formula & symmetry & theory & second-order elastic constant C$_{33}$ [GPa] & second-order elastic constant C$_{44}$ [GPa] & VRH Poisson's ratio & polycrystalline longitudinal sound velocity [km/s] & transverse wave speed c$_{T}$ in a polycrystalline solid [km/s] & θ$_{D}$ from elastic constants [K] \\
\hline
Al$_{5}$NiCo$_{2}$ & I4mm & PBEsol & 141.1 & 107.1 & 0.348 & 6.380 & 3.080 & 445.0 \\